| Formula | Space group | Method | Density of states within about 0.2 eV of the Fermi level [states/eV per atom] |
|---|---|---|---|
| Mg2Sc2Au3Zn | No. 115 | HSE12s | 0.435 |